Computed values

Crystal; Case; Method; Remark; ΔE of the Zr interstitial or interstitialcy vs. the most stable Zr configuration there [eV]
Zr diffusion along the coincidence interface of Ir(111) with O-terminated α-quartz SiO2(0001); matched at 13:4 surface cells, rotated by 13.9°, SiO2 strained by -0.4% and -0.4%; DFT-PBEsol; "the same calculation in r2SCAN missed its lab check; an idealized interface; metastable, as the host can rebuild around the defect; the defect probably lies lower away from the interface"; 0.64